Simulation summary

Within r²SCAN+rVV10, Ag2In2S3Te (space group C2) is found to have a net magnetization of 0.00 μB per atom.
BaTbMgFeO5 (space group P4mm) was studied in HSE (remark: 4f moments left out), where its net magnetization equals 0.00 μB per atom.
Within r²SCAN, Ge2S3Se4Zn3 (space group C2221) is found to have a net magnetization of 0.00 μB per atom.
gallium vanadate (space group I-43d) was studied in r²SCAN, where its net magnetization equals 0.00 μB per atom.